DFT results

RbNaPtH$_{2}$ in R3m by DFT-LDA (remark: without LO-TO splitting) -> highest phonon wavenumber at q = 0 (without LO–TO splitting) 2095 cm-1
epsilon-Au$_{3}$In, under 9 GPa by PET-OMAD-S (machine-learned potential) (remark: without LO-TO splitting) -> highest phonon wavenumber at q = 0 (without LO–TO splitting) 186 cm-1